amorphous Ge13Te52S35 / r2SCAN with HSE06's shift (remark: a learned potential made the glass; this method failed a lab check: Tauc gap, between like materials) / computed Tauc gap 0.963 eV
amorphous arsenic-tellurium-sulfur (40 at.% As, 25 at.% Te and 35 at.% S) / r2SCAN with HSE06's shift (remark: a learned potential made the glass; this method failed a lab check: Tauc gap, between like materials) / computed Tauc gap 1.138 eV
amorphous Nb₁₈.₈La₁₃.₆O₆₇.₅ / r2SCAN with HSE06's shift (remark: a learned potential made the glass) / computed Tauc gap 4.618 eV / refractive index at 633 nm 2.071
amorphous Si₂₄.₈Sr₇.₃Al₄.₄O₆₃.₅ / r2SCAN with HSE06's shift (remark: a learned potential made the glass) / computed Tauc gap 6.754 eV / refractive index at 633 nm 1.546
amorphous Bi₂₃.₅Ti₈.₉Ge₄.₈O₆₂.₈ / r2SCAN with HSE06's shift (remark: a learned potential made the glass) / computed Tauc gap 3.554 eV / refractive index at 633 nm 2.298
amorphous germanium-selenium (36 at.% Ge and 64 at.% Se) / r2SCAN with HSE06's shift (remark: a learned potential made the glass; this method failed a lab check: Tauc gap, between like materials) / computed Tauc gap 1.451 eV
amorphous Ta84Ge16 oxide / r2SCAN with HSE06's shift (remark: a learned potential made the glass) / computed Tauc gap 4.687 eV / refractive index at 633 nm 2.027
amorphous Hf58Al42 oxide / r2SCAN with HSE06's shift (remark: a learned potential made the glass) / computed Tauc gap 5.729 eV / refractive index at 633 nm 1.969
amorphous Al₃₅.₆Y₄.₄O₆₀ / r2SCAN with HSE06's shift (remark: a learned potential made the glass) / computed Tauc gap 5.782 eV / refractive index at 633 nm 1.700
amorphous As27Se43S30 / r2SCAN with HSE06's shift (remark: a learned potential made the glass; this method failed a lab check: Tauc gap, between like materials) / computed Tauc gap 1.703 eV
amorphous Al₂₂.₉Si₁₅.₃O₅₅.₆N₆.₂ / r2SCAN with HSE06's shift (remark: a learned potential made the glass) / computed Tauc gap 5.754 eV / refractive index at 633 nm 1.664
amorphous Al64Hf36 oxynitride with 31% N / r2SCAN with HSE06's shift (remark: a learned potential made the glass) / computed Tauc gap 4.192 eV / refractive index at 633 nm 2.030